Calculated properties

When tetragonal RbClF$_{2}$ (I4/mcm, No. 140) is calculated with r²SCAN+rVV10, the density is 3.33 g/cm3, the E$_{hull}$ (compound itself excluded from the hull) is 7 meV atom⁻¹ and the E$_{coh}$ per atom is 2.82 eV/atom. We ran r²SCAN on trigonal dilithium hexafluorozirconate (P$\bar{3}$1m, No. 162) and found that its density is 3.69 g/cm3, its E$_{hull}$ (compound itself excluded from the hull) is -10 meV atom⁻¹ and its E$_{coh}$ per atom is 5.26 eV/atom. When orthorhombic PbGe$_{2}$S$_{3}$ (Cmc2$_{1}$, No. 36) is calculated with vdW-DF3-opt2, the density is 5.44 g/cm3 and the E$_{hull}$ (compound itself excluded from the hull) is 46 meV atom⁻¹. When orthorhombic ScLi$_{5}$Cl$_{8}$ (Cmmm, No. 65) is calculated with r²SCAN, the density is 2.19 g/cm3, the E$_{hull}$ (compound itself excluded from the hull) is 3 meV atom⁻¹ and the E$_{coh}$ per atom is 3.77 eV/atom.